amorphous Zr2Al2O7, reaction Zr-O + NH3 → Zr-NH2 + H-O of one molecule with one Zr-O bond, at one 2.03 Å bond picked for a low transition state and for a low product, with the attacked Zr bonded to 7 O, and the leaving O to 1 Al and 2 Zr at angles of 104° and 129° to the bond, with the molecule beside it, before it reacts
functional: r2SCAN+rVV10
remark: a learned potential made the glass; other bonds change too
r(Zr_attacked–O_leaving): 2.05 angstrom
distance between the attacked Zr and the N of the molecule: 3.19 angstrom
internuclear distance r from the transferred H to the N of the attacking molecule: 1.02 angstrom
r(leaving O···transferred H): 2.52 angstrom